Simulation summary

CmBO3 (space group Pnma) | DFT-r2SCAN | total magnetic moment: 0.00 μB per formula unit
K5CmMo4O16 (space group P2/m) | DFT-r2SCAN | total magnetic moment: 7 μB per formula unit | μ_0M_s: 0.19 T
EuMnFeCmO6 (space group F-43m) | r²SCAN+U | total magnetic moment: 8 μB per formula unit | μ_0M_s: 0.83 T | DOS spin polarization at E_F: -84 %
K3CmF8 (space group I4/mmm) | DFT-r2SCAN | total magnetic moment: 5 μB per formula unit | μ_0M_s: 0.29 T